wurtzite GaN in P63mc, no. 186, Ba dopant on a Ga site by r2SCAN with HSE06 band edges (remark: such peaks were too low in GaN; this method missed its lab check on levels) -> emission peak if radiative (electron capture at charge 0) 1.42 eV
As2Se3 in C2/m, no. 12, Sn dopant on a Se site, 4i lattice site, nearest-neighbour shell of 3 As atoms, mean separation 2.64 Å by r2SCAN+rVV10 with HSE06 band edges (remark: such peaks were too low in GaN; this method missed its lab check on levels) -> emission peak if radiative (hole capture at charge -2) 0.39 eV
B-Ta2O5 in C2/c, Sn on Ta's site by r2SCAN with HSE06 band edges (remark: such peaks were too low in GaN; this method missed its lab check on levels) -> emission peak if radiative (electron capture at charge 0) 2.32 eV
zincite (OZn), F in an interstitial position by r2SCAN with HSE06 band edges + a polaron self-interaction correction (remark: a lower state may be missing; such peaks were too low in GaN) -> emission peak if radiative (electron capture at charge 0) 0.64 eV
ZrO2 in Pca21, interstitial Li by r2SCAN with HSE06 band edges + a polaron self-interaction correction (remark: the carriers may be the host's own; a lower state may be missing; such peaks were too low in GaN) -> emission peak if radiative (hole capture at charge 0) 3.89 eV
HfSiO4 in I41/amd, Ge on Hf's site by r2SCAN with HSE06 band edges (remark: such peaks were too low in GaN) -> emission peak if radiative (hole capture at charge -2) 2.77 eV
ordered PbZr0.5Ti0.5O3 in R3m, no. 160, Cr in an interstitial position by r2SCAN with HSE06 band edges (remark: a lower state may be missing; such peaks were too low in GaN) -> emission peak if radiative (hole capture at charge +2) 1.41 eV
4H-CSi in P63mc, no. 186, Ti in an interstitial position by r2SCAN with HSE06 band edges (remark: a lower state may be missing; such peaks were too low in GaN) -> emission peak if radiative (hole capture at charge +1) 1.57 eV
alpha-quartz O2Si in P3221, no. 154, Fe dopant on a Si site by r2SCAN with HSE06 band edges (remark: such peaks were too low in GaN; this method missed its lab check on levels) -> emission peak if radiative (electron capture at charge 0) 3.66 eV
2H-MoSe2 in P63/mmc, Sn on Mo's site by r2SCAN+rVV10 with HSE06 band edges (remark: such peaks were too low in GaN) -> emission peak if radiative (electron capture at charge 0) 0.80 eV
wurtzite AlN in P63mc, no. 186, La dopant on an Al site by r2SCAN with HSE06 band edges + a polaron self-interaction correction (remark: such peaks were too low in GaN) -> emission peak if radiative (electron capture at charge +1) 4.02 eV
3R-MoS2 in R3m, no. 160, Sb dopant on a Mo site by r2SCAN+rVV10 with HSE06 band edges (remark: such peaks were too low in GaN; this method missed its lab check on levels) -> emission peak if radiative (electron capture at charge 0) 1.08 eV
zinc-blende TeZn, Sb dopant on a Zn site by r2SCAN+rVV10 with HSE06 band edges (remark: such peaks were too low in GaN) -> emission peak if radiative (hole capture at charge 0) 0.89 eV
ordered Hf0.5Zr0.5O2 in P21, no. 4, C dopant on a Hf site, ordered alloy by r2SCAN with HSE06 band edges (remark: a charge may not be stable; such peaks were too low in GaN) -> emission peak if radiative (hole capture at charge -3) 3.41 eV
CuAu-ordered GaAlAs2 in P-4m2, Mo on Ga's site, an ordered alloy by r2SCAN with HSE06 band edges (remark: such peaks were too low in GaN) -> emission peak if radiative (hole capture at charge 0) 0.99 eV
alpha-quartz GeO2 in P3121, Sn on Ge's site by r2SCAN with HSE06 band edges + a polaron self-interaction correction (remark: such peaks were too low in GaN) -> emission peak if radiative (electron capture at charge +1) 3.17 eV
wurtzite CdS in P63mc, interstitial W by r2SCAN+rVV10 with HSE06 band edges (remark: a lower state may be missing; an unsure finite-size correction; a charge may not be stable; such peaks were too low in GaN) -> emission peak if radiative (hole capture at charge +2) 0.82 eV
alpha-Al2O3, C in an interstitial position by r2SCAN with HSE06 band edges (remark: a lower state may be missing; such peaks were too low in GaN) -> emission peak if radiative (hole capture at charge 0) 2.47 eV
ZrSiO4 in I41/amd, interstitial Cu by r2SCAN with HSE06 band edges (remark: a lower state may be missing; the carriers may be the host's own; such peaks were too low in GaN) -> emission peak if radiative (electron capture at charge +2) 3.08 eV
anatase O2Ti, Pt dopant on a Ti site by r2SCAN with HSE06 band edges (remark: a charge may not be stable; such peaks were too low in GaN) -> emission peak if radiative (electron capture at charge +1) 1.77 eV
Al3N4Y in Cm, no. 8, La dopant on an Y site, ordered alloy by r2SCAN with HSE06 band edges + a polaron self-interaction correction (remark: such peaks were too low in GaN) -> emission peak if radiative (electron capture at charge +1) 2.42 eV
corundum-type Ga2O3, Na dopant on a Ga site by r2SCAN with HSE06 band edges + a polaron self-interaction correction (remark: such peaks were too low in GaN) -> emission peak if radiative (electron capture at charge -1) 1.68 eV
ordered In0.125Al0.875N in Cm, no. 8, Er dopant on an In site, ordered alloy by r2SCAN with HSE06 band edges + a polaron self-interaction correction (remark: such peaks were too low in GaN) -> emission peak if radiative (electron capture at charge +1) 3.36 eV
cubic SrTiO3 in Pm-3m, Cr on Ti's site by r2SCAN with HSE06 band edges (remark: such peaks were too low in GaN; this method missed its lab check on levels) -> emission peak if radiative (electron capture at charge 0) 0.96 eV